DFT results

compound, system, theory, remark, result
"amorphous SiO2 with 4.1 OH per nm², carrying the product of O-H* + Ru(dmpd)2 → O-Ru(dmpd)* + Hdmpd", "H2 adsorbed, 1.45 nm² supercell", optB88-vdW//r2SCAN+rVV10, not checked against measurements; one patch of a glass that a learned potential made; the precursor's own reaction is doubtful; the slab has a lower form, molecular adsorption energy (negative if bound) -0.49 eV
transition state of the gas-phase reaction Hf(MeCp)2(CH3)2 + SiH3NHSiH3 → Hf(N(SiH3)2)(MeCp)2(CH3) + CH4, singlet path; second reactant: a molecular model of an imide bridge; surface modeled: silicon nitride, ωB97X-D3(BJ), -, breaking Hf–C bond length 2.58 angstrom; Hf–C Mayer BO (bond being broken) 0.67; breaking H–N bond length 1.21 angstrom; H–N Mayer BO (bond being broken) 0.37; d(Hf–N) of the forming bond 2.42 angstrom; MBO(Hf···N) for the bond being formed 0.36
"InGaZnO4 (amorphous, low density, 5.24 g/cm³)", "Ga atom (bonded to 4 O; 2.02 Å from the defect) at an O vacancy (charge +2; the missing O was bonded to 2 Ga and 1 Zn; nearest metals Ga at 1.8 Å, Ga at 2.0 Å, Zn at 2.3 Å, Zn at 3.0 Å and Zn at 3.7 Å)", r²SCAN, such values missed their lab check; a learned potential made the glass; includes a lasting rearrangement of the glass, nuclear quadrupole coupling constant C_Q of ⁷¹Ga 23.1 MHz; quadrupolar asymmetry parameter ηQ 0.77
elementary step Ru(CO)* + * → Ru* + CO* on Ru(10-11), -, RPBE//rev-vdW-DF2, -, "ETS − EIS, with the adsorbed reactant as initial state 0.04 eV"
[TiO(C2H3O2)(H2O)4]⁺(aq), "distorted pentagonal bipyramidal, singlet, ligand bound by 2 carboxyl O; ligand, in any protonation state: acetate", ωB97M-V/SMD//B3LYP-D4 with no outer waters, -, HOMO level -11.248 eV; energy of the lowest unoccupied molecular orbital (which may be diffuse) 0.456 eV; implicit solvation energy -400.5 kJ/mol; dipole moment about the center of mass 16.69 D
"In-Ga-Zn oxide (amorphous, 3:2:1 metal atomic ratio)", "In atom (bonded to 6 O at 2.13 to 2.25 Å), melt-quench model no. 1, without defects", LAK on r2SCAN geometries, "such values missed their lab check, which had only other elements; a learned potential made the glass", quadrupole coupling constant C_Q of ¹¹⁵In 89 MHz
"In-Ga-Zn oxide (amorphous, 2:1:3 metal atomic ratio)", "O atom (bonded to 2 In and 3 Zn; to 2 In and 2 Zn without the defect; 3.07 Å from the defect) at an O vacancy holding two H (charge 0; as two H on metals; the missing O was bonded to 1 In and 2 Zn; nearest metals Zn at 2.2 Å, In at 2.2 Å, Zn at 2.4 Å, In at 2.9 Å and Zn at 3.2 Å)", HSE06 on r2SCAN geometries, "such values missed their lab check; a learned potential made the glass; the sign means little, as η is near 1", NQCC C_Q for ¹⁷O -2.07 MHz
corundum (Al2O3), "Si at the Al position, lowest-energy configuration for each charge state", r²SCAN, not checked against measurements, "charge-state -1 relaxation volume, Fermi level pinned to the valence band edge 9.3 Å³; relaxation volume at charge -1, Fermi level at the bottom of the conduction band 1.3 Å³; change in formation energy per unit tensile biaxial strain in the (001) plane for charge state -1 with the Fermi level at the valence band maximum -374 meV/%; slope of defect formation energy vs. tensile strain, uniaxial stress along [100], charge -1, Fermi level at the valence band edge -132 meV/%"
breakdown of Zn(C2H5)2* into Zn(C2H5)* and C2H5* on an Mo(110) surface carrying a preadsorbed Zn layer of 14.3 atoms per nm², surface cell area 1.12 nm², harmonic transition-state theory on RPBE//rev-vdW-DF2, "may be too fast, as any rise to the separated fragments isn't counted", log10 of the probability of reaction per surface impingement from the gas at 300 °C -8.9
ferroelectric orthorhombic HfO2, Ru at the Hf position, DD-RSH-CAM, less sure for a partly filled d or f shell, ε(4-/2-) − Ev 5.69 eV; Ec − ε(4-/2-) 1.42 eV
the gas-phase oxidative addition Pt(CH3)2 + NH3 → PtH(CH3)2(NH2), -, transition-state theory with Eckart tunneling on r2SCAN-D4//ωB97X-D3(BJ), the same calculation in ωB97M-V missed its lab check on rates; may be far slower at low pressure, log₁₀ of the second-order rate constant (cm³ molecule⁻¹ s⁻¹) in the infinite-pressure limit at 100 °C -20.2; log₁₀ of the second-order rate constant (cm³ molecule⁻¹ s⁻¹) in the infinite-pressure limit at 200 °C -18.8; log₁₀ of the second-order rate constant (cm³ molecule⁻¹ s⁻¹) in the infinite-pressure limit at 300 °C -17.8; log₁₀ of the second-order rate constant (cm³ molecule⁻¹ s⁻¹) in the infinite-pressure limit at 400 °C -17.0
H-covered Si(111), "reaction PH3(g) + H* → PH2* + H2(g) (exchange with a surface group; the two bonds swap partners) at a surface Si atom, 1.15 nm² surface cell", transition-state theory on ωB97M-V//r2SCAN+rVV10, not checked against measurements, "base-10 logarithm of the per-site rate (s⁻¹, per free site) of barrier crossing from the gas at 1 Torr and 400 °C -14.3; base-10 logarithm of the per-site rate (s⁻¹, per free site) of barrier crossing from the gas at 1 Torr and 600 °C -10.2; base-10 logarithm of the per-site rate (s⁻¹, per free site) of barrier crossing from the gas at 1 Torr and 800 °C -7.6; base-10 logarithm of the per-site rate (s⁻¹, per free site) of barrier crossing from the gas at 1 Torr and 1000 °C -5.8"